1. Hf₂TaAlC₄ in Pmmm: PBEsol (remark: without LO-TO splitting) top zone-centre optical mode 724 cm-1